DFT results

Formula & Space group & System & Method & Remark & Result \\
\hline
Hf(NEtMe)4 adsorbed on bare MgO(100) & - & molecularly adsorbed at 0.71 per nm² & r²SCAN+rVV10 & - & q_ads (Bader, net) -0.26 e; ΔE_vac on adsorption -0.03 eV \\
hydroxylated (0001) surface of hexagonal La₂O₃ with 10.0 OH groups per nm² & - & C atom (bonded to 3 H and C; one of 2 alike) of intact adsorbed iPrOH, surface coverage 0.83 nm⁻² & HSE06 ΔSCF on r²SCAN+rVV10 geometries & its lab check passed, but had no case like this; one of several forms of this termination; the surface is metastable, as it has a lower form; a little less sure, as it converged slowly & C 1s binding energy (referenced to the vacuum level of the adsorbate-free surface, calibrated to one measured line) 289.21 eV \\
single In adatom at a close-packed step of fcc Co(100) & - & - & r²SCAN+rVV10 & this method missed its lab check on metal adatoms & ΔE_ads at the bottom of the step, from the free atom (negative for exothermic adsorption) -3.734 eV \\
Si self-diffusion along the Σ5 (210)[001] symmetric tilt grain boundary in diamond-cubic Si & - & charge state 0 & DD-PBE0 & not checked against measurements; not relaxed in its magnetic state & change in diffusion activation energy from bulk to boundary (direction of lowest activation energy) -0.83 eV \\
reaction W(C6H6)2* + O* → W(C6H6)* + cyclo[CH(O)CHCHCHCHCH]* on W(110) & - & - & harmonic transition-state theory on optB88-vdW//rev-vdW-DF2 & the same calculation in rev-vdW-DF2 missed its lab check on barriers; an adsorbate's ring lies on the surface, and has nearly left its metal; only an estimate, as no saddle converged & log10 k_b (s⁻¹ per site, unit coverages) at 300 °C -18.1 \\
amorphous oxide with a metal composition of In:Ga:Zn = 2:3:1 & - & O atom (bonded to 2 In and 2 Ga at 1.89 to 2.52 Å), pristine, quenched model 8 & r²SCAN with semicore states & such values missed their lab check; a learned potential made the glass & oxygen-17 quadrupolar coupling C_Q 3.54 MHz \\
a-InGaZnO₄ (cooling rate 3 K/ps) & - & O atom (bonded to 3 In and 1 Ga; 3.03 Å from the defect) at an O vacancy holding one H (charge -1; as H on metal; the missing O was bonded to 1 In, 1 Ga and 1 Zn; nearest metals Ga at 1.6 Å, In at 1.9 Å, Zn at 1.9 Å, Ga at 3.2 Å and In at 3.5 Å) & HSE06 on r²SCAN geometries & such values missed their lab check; a learned potential made the glass; metals trap two of the electrons, and in HSE06 such forms are almost never as stable as charge +1; includes a lasting rearrangement of the glass & oxygen-17 quadrupolar coupling C_Q 3.47 MHz \\
beta-Ga2O3 & C2/m & Zr on Ga's site next to interstitial O, charge 0, spin 1/2, on the Ga site with 6 O at a mean 2.00 Å, about C1 symmetry, nucleus: Zr with 7 O at 2.05 to 2.24 Å, part of the defect, 2.08 Å from the atom with the most spin & DFT-HSE06 & this charge is never the stable one; the isotropic part is numerically unsure by about 3 MHz; the isotropic part lacks core polarization & ⁹¹Zr hyperfine interaction tensor eigenvalue closest to zero 14.6 MHz; ⁹¹Zr principal hyperfine coupling constant of intermediate magnitude 16.3 MHz; zirconium-91 principal hyperfine coupling (largest in magnitude) 17.2 MHz \\